DFT results

Task: estimate the DFT (PBE) result for Ti6InBi in #200.
Answer: density 6.87 g cm⁻³, E_hull (compound itself excluded from the hull) 3 meV/atom, cohesive energy (E_coh) 4.69 eV/atom and N(EF) 1.59 per eV per atom

Q: What does r2SCAN+rVV10 give for chalcopyrite TlAgSe2?
A: The density is 6.80 g cm⁻³, the E_hull (compound itself excluded from the hull) is 25 meV/atom, the cohesive energy (E_coh) is 2.95 eV/atom and the N(EF) is 0.01 per eV per atom.

Q: What does r2SCAN meta-GGA give for LiInSe2 in P-4m2?
A: The formation energy is -1.05 eV/atom.

Q: What does r2SCAN meta-GGA give for CdSnS2 in #166?
A: The density is 5.45 g cm⁻³ and the E_hull (compound itself excluded from the hull) is 105 meV/atom.

Task: estimate the r2SCAN+rVV10 result for TiBr3 in P63/mcm (remark: the magnetic order is undecided).
Answer: net spin moment 0.25 μB/atom

Q: What does r2SCAN+rVV10 give for LiYbAs in #62?
A: The density is 7.23 g cm⁻³, the E_hull (compound itself excluded from the hull) is 8 meV/atom, the cohesive energy (E_coh) is 3.52 eV/atom and the N(EF) is 0.22 per eV per atom.

Task: estimate the r2SCAN+rVV10 result for Zr2OCl in #164.
Answer: net spin moment 0.00 μB/atom

Q: What does r2SCAN meta-GGA give for NaCrVF6 in #102?
A: The formation energy is -3.09 eV/atom.